## m-HfO2, point defect Ru_Hf, charge 0, spin 1, about C1 symmetry, nucleus: O with 3 Hf at 2.15 to 2.28 Å and 1 Ru at 2.19 Å, 2.19 Å from the atom with the most spin
r2SCAN on HSE06 geometries results
electric quadrupole interaction constant eQV_zz/h of O-17: -2.67 MHz
integrated spin magnetization in the atom's Voronoi volume: 0.027 electrons

## α-quartz SiO2 [P3_221], Ga_Si-H_i, charge -1, spin 1/2, about C1 symmetry, nucleus: O with 1 Si at 1.59 Å, 1 H at 1.66 Å and 1 Ga at 1.93 Å, 1.93 Å from the atom with the most spin
HSE06 results
remark: this charge is never the stable one; the sign means little, as η is near 1
electric quadrupole interaction constant eQV_zz/h of O-17: 3.49 MHz
ηQ: 0.96